Simulation summary

Mo2Ti (P-3m1, #164) by revTPSS -> mean atomic volume 15.5 Å^3/atom
CaI3LaSi (P3m1, #156) by r²SCAN -> plasma frequency anisotropy ωp,mid/ωp,max along the principal axes 1, integrated solar absorptance A_sol of an optically flat surface 72 %, T_vis (daylight, 200 nm thick film) 10 %, plasmonic figure of merit −ε′/ε″ at 555 nm 0.00, optical reflectance for 555 nm light 14 %, reflectivity difference ΔR between polarisations at λ = 555 nm 13 points
CuNiO7V2 (P21/c, #14) by r²SCAN -> calculated density 4.45 g/cm³, E_hull (compound itself excluded from the hull) 12 meV per atom, atomization energy per atom 5.41 eV/atom
AsCuS (Imm2, #44) by r2SCAN+rVV10 -> calculated density 4.96 g/cm³, E_hull (compound itself excluded from the hull) 68 meV per atom, atomization energy per atom 3.59 eV/atom [observed: AsCuS (lautite, Pna21): density 4.9 g/cm³]
Nb2VO4 (Pbcn) by r2SCAN+U -> highest magnetic moment on any atom 2.22 μB, magnetization 0.00 T, energy of the lowest non-ferromagnetic order relative to the ferromagnetic state -80 meV per magnetic atom
BaBrSi (I-4, #82) by r²SCAN -> mean atomic volume 38.7 Å^3/atom
Ga2Se5 (C2, #5), temperature: 900, bands: hse06, carriers: holes, doping: 19 by perturbation theory (r2SCAN) -> ion-clamped dielectric constant passed to AMSET 7.9
Hf2CI2 (P-3m1) by r2SCAN+D4 -> K0 48 GPa
P2Zn3 (I-42d, #122) by r²SCAN -> calculated density 4.74 g/cm³, atomization energy per atom 2.45 eV/atom [observed: P2Zn3 (P42/nmc): density 4.54 g/cm³ (300 K, X-ray)]
Cr3MoO6 (R3) by r²SCAN -> enthalpy of formation -2.25 eV/atom
Li2GeS3 (P61) by r²SCAN -> electron effective mass for density of states calculations 1.86 m₀, hole density-of-states effective mass 1.91 m₀, minimum energy separation to the next conduction band for states near the CBM 0.26 eV, electron effective mass in the lightest direction 0.43 m₀, m*e along the heaviest axis 2.20 m₀, magnitude of the exchange splitting of the conduction band edge 0.00 eV
Ge2O6Sn (P-31m, #162), temperature: 300, mass of: Sn, mass: 72.6 by Boltzmann equation in r2SCAN, with Sn's mass set to 72.6 -> κl,avg (300 K, BTE, r2SCAN, mass of one element modified) 29.93 W/(m K), phonon thermal conductivity κph in the highest-κ direction at 300 K, from the Boltzmann equation with r2SCAN and a modified mass for one element 30.88 W/(m K), minimum over directions of the lattice thermal conductivity κl at 300 K from r2SCAN Boltzmann transport with mass substitution on one element 28.02 W/(m K), ratio of maximum to minimum directional lattice thermal conductivity at 300 K from the Boltzmann transport equation with r2SCAN and an altered atomic mass for one element 1.10, orientationally averaged lattice thermal conductivity κl at 300 K with monoisotopic elements and mass substitution on one species (Peierls–Boltzmann equation, r2SCAN) 31.00 W/(m K), mean fractional linewidth ⟨Γ/ω⟩ at T = 300 K from the phonon BTE (r2SCAN, one element assigned a different mass) 0.82 %
antiperovskite BiMg3N by r2SCAN with the gap of HSE06, with independent particles -> k_film(365 nm) 2.22, Re(ñ) of the film at 365 nm 4.20
AlGaGeN4Zn (Pc, #7), temperature: 300, bands: hse06, doping: 19 by Boltzmann transport with scattering in proportion to the density of states (r2SCAN's bands fitted to HSE06's, with spin-orbit coupling) -> Seebeck coefficient at 300 K and an electron concentration of 10¹⁹ cm⁻³ (scattering rate proportional to the DOS) -101 uV/K, thermopower at 300 K for 10¹⁹ cm⁻³ hole doping with a scattering rate proportional to the density of states 349 uV/K
A7 P (R-3m) by r2SCAN+D4 -> shear modulus 70 GPa, E-modulus 155 GPa [observed: P (white, I-43m): shear modulus 1.77 GPa, Young's modulus 4.61 GPa]
Pd2AgHg (I4/mmm) by GGA-PBEsol -> K0 153 GPa